First-principles data

Compound & Space group & Case & Method & ε(+/2+) − E$_{v}$ [eV] & E$_{c}$ − ε(+/2+) [eV] & ε(0/+) − E$_{v}$ [eV] & Donor ionization energy (0/+) [eV] & Acceptor ionization energy (−/0) [eV] & E$_{c}$ − ε(−/0) [eV] \\
\hline
Mg$_{2}$Te$_{3}$Zn & #9 & Zn-on-Te antisite defect, site 4a: 0.38 0.08 0.14 & DD-RSH-CAM & 1.60 & 1.94 & 1.70 & 1.84 & 2.49 & 1.05 \\